Q: What does HSE06 hybrid DFT give for Ba on Hf's site next to Zr on Hf's site in monoclinic HfO2 [P21/c] (remark: the host may rearrange around Ba_Hf–Zr_Hf(+1); a lower state of Ba_Hf–Zr_Hf(+1) may be missing; the host may rearrange around Ba_Hf(+1); a lower state of Ba_Hf(+1) may be missing)?
A: The pairing energy for Ba(Hf)^+ + Zr(Hf)^0 -> (Ba(Hf)-Zr(Hf))^+ (positive if bound) is -0.02 eV.

Task: estimate the HSE06 hybrid DFT result for the Be(Ga)-F(i) complex in wurtzite gallium(III) nitride (remark: Be_Ga–F_i can rearrange into a lower defect; F_i can rearrange into a lower defect).
Answer: pairing energy for Be(Ga)^- + F(i)^+ -> (Be(Ga)-F(i))^0 (positive if bound) 1.80 eV, pairing energy for Be(Ga)^- + F(i)^0 -> (Be(Ga)-F(i))^- (positive if bound) 0.97 eV and pairing energy for Be(Ga)^- + F(i)^- -> (Be(Ga)-F(i))^2- (positive if bound) -0.55 eV

Task: estimate the HSE06 hybrid DFT result for the Sn(Si)-K(i) complex in α-quartz silicon dioxide (remark: the host may rearrange around Sn_Si–K_i(0)).
Answer: pairing energy for neutral defects (positive if bound) 2.84 eV

Task: estimate the HSE06 hybrid DFT result for the F(O)-V(Hf) complex in ordered Hf0.5Zr0.5O2 [#7] (chemically ordered alloy) (remark: the host may rearrange around F_O–v_Hf(0); F_O–v_Hf can rearrange into a lower defect; v_Hf(0) can rearrange into a lower defect; the host may rearrange around v_Hf(0); v_Hf can rearrange into a lower defect).
Answer: pairing energy for neutral defects (positive if bound) 4.63 eV

Q: What does HSE06 hybrid DFT give for the Hf(Zr)-Ti(Zr) complex in monoclinic zirconium dioxide?
A: The pairing energy for Hf(Zr)^0 + Ti(Zr)^+ -> (Hf(Zr)-Ti(Zr))^+ (positive if bound) is -0.09 eV, the pairing energy for Hf(Zr)^0 + Ti(Zr)^0 -> (Hf(Zr)-Ti(Zr))^0 (positive if bound) is 0.00 eV, the pairing energy for Hf(Zr)^0 + Ti(Zr)^- -> (Hf(Zr)-Ti(Zr))^- (positive if bound) is 0.01 eV and the pairing energy for Hf(Zr)^0 + Ti(Zr)^2- -> (Hf(Zr)-Ti(Zr))^2- (positive if bound) is 0.02 eV.

Q: What does HSE06 hybrid DFT give for the C(Al)-Si(Al) complex in α-aluminum oxide [#167] (remark: the host may rearrange around C_Al(-2))?
A: The pairing energy for C(Al)^2- + Si(Al)^+ -> (C(Al)-Si(Al))^- (positive if bound) is 1.69 eV.

Q: What does PBE0 give for the Ca(Ga)-H(i) complex in beta-gallium(III) oxide [#12]?
A: The pairing energy for Ca(Ga)^0 + H(i)^+ -> (Ca(Ga)-H(i))^+ (positive if bound) is 0.53 eV and the pairing energy for Ca(Ga)^- + H(i)^+ -> (Ca(Ga)-H(i))^0 (positive if bound) is 0.81 eV.